{"formula": "zinc-blende CdS", "sg": "F-43m", "case": "interstitial Ta", "xc": "DD-RSH-CAM", "remark": "further charges may be stable", "E_ZPL (electron capture, initial charge +4) [eV]": 1.41, "reorganisation energy λ for electron capture by a centre of charge +4 [eV]": 0.42, "average phonon energy for electron capture in charge state +4 [meV]": 35, "lower limit of the Huang-Rhys parameter for electron capture at q = +4": 12.1, "classical ΔE_b for nonradiative electron capture at charge +4 [eV]": 0.58, "emission peak energy for radiative electron capture in charge state +4 [eV]": 0.99}